{"formula": "scheelite zirconium orthogermanate", "case": "missing Zr atom", "xc": "r2SCAN with HSE06 band edges", "remark": "further charges may be stable", "transition level (3+/1+) above Ev [eV]": 1.04, "transition level (3+/1+) below Ec [eV]": 4.74, "donor level (1+/0) above Ev [eV]": 1.32, "donor level (1+/0) below Ec [eV]": 4.46, "transition level (0/4-) above Ev [eV]": 1.85, "transition level (0/4-) below Ec [eV]": 3.93}
{"formula": "Ruddlesden-Popper Sr2SnO4", "sg": "I4/mmm", "case": "neutral Sn vacancy, Sn-rich", "xc": "DFT-r2SCAN", "ΔEf [eV]": 10.00}
{"formula": "baddeleyite (zirconium(IV) oxide)", "case": "H interstitial defect next to a Cl-on-O substitution", "xc": "DFT-r2SCAN", "remark": "at or just beyond a band edge in HSE06", "double acceptor level (1-/2-) above Ev [eV]": 4.32}
{"formula": "MgCdTe2", "sg": "Pmc21", "case": "(010) slab, top layer CdTe, then MgTe", "xc": "r2SCAN+rVV10", "E_surf [J m-2]": 0.35}
{"formula": "Al2.5Fe1.5C3", "sg": "R-3m", "case": "substitutionally disordered alloy", "xc": "DFT-r2SCAN", "volume per atom [Å³ per atom]": 11.2}
{"formula": "CuPt-ordered InGaP2", "sg": "R3m", "case": "(11-20) slab, top layer InGaP2, then InGaP2", "xc": "DFT-r2SCAN", "computed forbidden gap width at the crystal surface [eV]": 1.09}
{"formula": "BaPd2SbP", "sg": "I4/mmm", "case": "(118) surface, ending in Ba over Pd", "xc": "DFT-r2SCAN", "E_surf [J m-2]": 0.78}
{"formula": "antiperovskite Fe3PdN", "case": "(100) slab, top layer FePd, then Fe2N", "xc": "DFT-r2SCAN", "electron work function [eV]": 4.61}
{"formula": "alpha-vanadium hemicarbide", "case": "neutral missing vanadium atom, V-rich limit", "xc": "DFT-r2SCAN", "energy of formation with atoms fixed at their unrelaxed positions [eV]": 4.79, "change in net magnetisation [μ_B]": 0.0}
{"formula": "Al3.467Y0.533C3", "sg": "R-3m", "case": "substitutionally disordered alloy", "xc": "DFT-r2SCAN", "remark": "The cell didn't keep the structure that is given, since its atoms moved up to 1.5 Å from their sites, so its values are those of a distorted form", "volume per atom [Å³ per atom]": 12.7}
{"formula": "hafnium pyroarsenate", "sg": "P21/c", "case": "H interstitial defect", "xc": "DD-RSH-CAM", "transition level (1+/1-) above Ev [eV]": 5.98, "transition level (1+/1-) below Ec [eV]": 2.89}
{"formula": "Ba3Al4O9", "sg": "P-1", "case": "(100) surface, ending in BaO over Ba", "xc": "DFT-r2SCAN", "energy of filled surface states above the top of the valence band [eV]": 0.23, "energy separation of unfilled surface states below the conduction-band bottom [eV]": 0.46, "mean in-plane tensile surface stress [N/m]": 0.4}